With DD-RSH-CAM, we obtain for a S-for-O substitution (SO) (site 1 of 3) in La₂Si₂O₇ in C2/m, No. 12 (site fraction 1/21) a computed largest energy gap near the Fermi level of 7.205 eV and a computed electronic gap between occupied and empty levels of 7.205 eV.

With PBEsol, we obtain for a CrIr₂Rh(100) slab in I4/mmm, No. 139 (5.7 Å slab) a WF of 5.1 eV.